First-principles data

| Crystal | Space group | Case | Functional | Ionization potential [eV] |
|---|---|---|---|---|
| zinc-blende SiGe | F-43m, No. 216 | (110) slab, 9.8 Å layer with hydrogen surface passivation | PW91 | 4.58 |
| Cs₂S₃ | Cmc2₁, No. 36 | (100) slab, film thickness 11.4 Å | LDA | 4.30 |
| AlGaO₃ | R3c, No. 161 | (11-20) slab, film thickness 4.9 Å | vdW-DF | 6.91 |
| In2AlP3 | I-4m2 | (100) surface, 6.1 Å film | HSE06@PBE | 5.72 |
| Bi₃Sb₃Se₈S | - | 2D form | PBE+D3(BJ) | 5.61 |
| Sb₂Te₃ | R-3m, No. 166 | 2D form, layer count 2 | LDA | 4.77 |
| ZrNCl | R-3m, No. 166 | 2D form, 1 monolayer | rev-vdW-DF2 | 6.87 |
| alpha-NaAlO2 | R-3m | (11-20) surface, 5.7 Å film | PBEsol | 5.64 |